Simulation summary

Crystal	System	Functional	Remark	Initial-state Ga 1s binding-energy shift (relative to its element's mean in the defect-free film) [eV]	Initial-state Ga 1s binding-energy shift (relative to the same atom without the defect) [eV]
amorphous InGaO_x (In/Ga = 1/1)	Ga atom (bonded to 4 O; 2.99 Å from the defect) at an O vacancy holding one H (charge +1; as H on metal; the missing O was bonded to 1 In and 2 Ga; nearest metals Ga at 1.8 Å, In at 2.0 Å, Ga at 2.7 Å, Ga at 3.0 Å and In at 3.2 Å)	r2SCAN	not checked against measurements; a learned potential made the glass; without the cell's charged background, about 0.2 eV higher per unit of positive charge; with the core hole its sign may differ	-0.10	0.00
amorphous In-Ga oxide (In:Ga = 1:5)	Ga atom (bonded to 5 O; 3.79 Å from the defect) at an O vacancy (charge +2; the missing O was bonded to 3 Ga; nearest metals Ga at 2.1 Å, Ga at 2.6 Å, Ga at 2.7 Å, Ga at 3.1 Å and Ga at 3.4 Å)	r2SCAN	not checked against measurements; a learned potential made the glass; includes a lasting rearrangement of the glass; without the cell's charged background, about 0.2 eV higher per unit of positive charge; with the core hole its sign may differ	-0.35	-0.21
amorphous GaZnO_x (Ga/Zn = 5/1)	Ga atom (bonded to 5 O; 3.61 Å from the defect) at interstitial H (charge +1; as a hydroxyl; nearest metals Ga at 2.4 Å, Ga at 2.6 Å, Ga at 2.6 Å, Ga at 2.8 Å and Ga at 3.4 Å)	r2SCAN	not checked against measurements; a learned potential made the glass; includes a lasting rearrangement of the glass; without the cell's charged background, about 0.2 eV higher per unit of positive charge; with the core hole its sign may differ	-0.08	0.07
a-InGaZnO4 cooled at a rate of 270 × 10¹² K/s	Ga atom (neighbours O at 1.81, 1.83 and 1.84 Å; H at 1.62 Å; nearest metal Zn at 3.03 Å; 1.62 Å from the defect) at an O vacancy holding one H (charge +1; as H on metal; the missing O was bonded to 1 In, 1 Ga and 2 Zn; nearest metals Ga at 1.9 Å, Zn at 2.0 Å, In at 2.1 Å, Zn at 2.6 Å and Ga at 3.5 Å)	r2SCAN	not checked against measurements; a learned potential made the glass; without the cell's charged background, about 0.2 eV higher per unit of positive charge; with the core hole its sign may differ	-0.17	0.16
amorphous mixed oxide of indium, gallium and zinc in the atomic proportions 3:1:2	Ga atom (bonded to 6 O; to 5 O without the defect; 3.93 Å from the defect) at interstitial H (charge -1; as H on metal; nearest metals Zn at 1.7 Å, Zn at 1.7 Å, In at 3.0 Å, In at 3.2 Å and Ga at 3.3 Å)	r2SCAN	not checked against measurements; a learned potential made the glass; the structure isn't a minimum in HSE06; usually not the lowest form at this charge; includes a lasting rearrangement of the glass; without the cell's charged background, about 0.2 eV higher per unit of positive charge; with the core hole its sign may differ	-0.06	0.09
amorphous In-Ga-Zn oxide (In:Ga:Zn = 2:2:1)	Ga atom (bonded to 4 O; 2.99 Å from the defect) at interstitial H (charge -1; as a hydroxyl; nearest metals Zn at 2.5 Å, Ga at 2.5 Å, In at 2.7 Å, Ga at 2.8 Å and Ga at 2.8 Å)	r2SCAN	not checked against measurements; a learned potential made the glass; metals trap two of the electrons, and in HSE06 such forms are almost never as stable as charge +1; without the cell's charged background, about 0.2 eV higher per unit of positive charge; with the core hole its sign may differ	-0.35	0.03
amorphous Ga2O3	Ga atom (bonded to 4 O; 3.00 Å from the defect) at an O vacancy (charge +2; the missing O was bonded to 3 Ga; nearest metals Ga at 1.9 Å, Ga at 2.1 Å, Ga at 2.3 Å, Ga at 3.0 Å and Ga at 3.1 Å)	r2SCAN	not checked against measurements; a learned potential made the glass; includes a lasting rearrangement of the glass; without the cell's charged background, about 0.2 eV higher per unit of positive charge; with the core hole its sign may differ	0.40	0.04
amorphous mixed oxide of indium, gallium and zinc in the atomic proportions 1:2:1	Ga atom (bonded to 4 O; 3.74 Å from the defect) at interstitial H (charge -1; as a hydroxyl; nearest metals In at 2.6 Å, Ga at 2.6 Å, In at 2.6 Å, Ga at 2.9 Å and Ga at 3.3 Å)	r2SCAN	not checked against measurements; a learned potential made the glass; metals trap two of the electrons, and in HSE06 such forms are almost never as stable as charge +1; includes a lasting rearrangement of the glass; without the cell's charged background, about 0.2 eV higher per unit of positive charge; with the core hole its sign may differ	-0.06	0.07
amorphous mixed oxide of indium, gallium and zinc in the atomic proportions 1:4:1	Ga atom (bonded to 4 O; 3.18 Å from the defect) at interstitial H (charge -1; as a hydroxyl; nearest metals Ga at 2.4 Å, Zn at 2.6 Å, In at 2.8 Å, In at 2.9 Å and Ga at 3.2 Å)	r2SCAN	not checked against measurements; a learned potential made the glass; metals trap two of the electrons, and in HSE06 such forms are almost never as stable as charge +1; without the cell's charged background, about 0.2 eV higher per unit of positive charge; with the core hole its sign may differ	-0.41	-0.10
amorphous GaZnO_x (Ga/Zn = 1/1)	Ga atom (bonded to 4 O; 3.06 Å from the defect) at an O vacancy (charge +2; the missing O was bonded to 2 Ga and 2 Zn; nearest metals Ga at 2.5 Å, Zn at 2.6 Å, Zn at 3.0 Å, Ga at 3.1 Å and Zn at 3.1 Å)	r2SCAN	not checked against measurements; a learned potential made the glass; without the cell's charged background, about 0.2 eV higher per unit of positive charge; with the core hole its sign may differ	0.25	0.23
amorphous In-Ga-Zn oxide (In:Ga:Zn = 5:1:3)	Ga atom (bonded to 4 O; 3.13 Å from the defect) at an O vacancy (charge +2; the missing O was bonded to 2 In and 2 Zn; nearest metals Zn at 2.3 Å, In at 2.6 Å, Zn at 2.8 Å, In at 2.8 Å and Ga at 3.1 Å)	r2SCAN	not checked against measurements; a learned potential made the glass; includes a lasting rearrangement of the glass; without the cell's charged background, about 0.2 eV higher per unit of positive charge; with the core hole its sign may differ	-0.33	-0.18
amorphous GaZnO_x (Ga/Zn = 1/2)	Ga atom (bonded to 4 O and 1 H; to 5 O without the defect; 1.85 Å from the defect) at an O vacancy holding two H (charge +2; as one H on metal and a hydroxyl; the missing O was bonded to 1 Ga and 3 Zn; nearest metals Ga at 1.9 Å, Zn at 1.9 Å, Zn at 2.1 Å, Zn at 2.8 Å and Zn at 3.3 Å)	r2SCAN	not checked against measurements; a learned potential made the glass; without the cell's charged background, about 0.2 eV higher per unit of positive charge; with the core hole its sign may differ	0.42	0.27